Simulation summary

the CH3OH* + O* → CH3O* + OH* step on the (110) surface of Mo was studied in harmonic transition-state theory on r2SCAN+rVV10//rev-vdW-DF2 (remark: the same calculation in rev-vdW-DF2 missed its lab check on barriers), where its log10 of the backward rate constant in site⁻¹ s⁻¹ at 300 °C and unit coverages equals 7.8.